Computed values

GGA-PBE predicts that the MgNiO$_{2}$(11$\bar{2}$0) surface (R$\bar{3}$m, no. 166) (7.5 Å thin film) has a vacuum work function of 4.0 eV.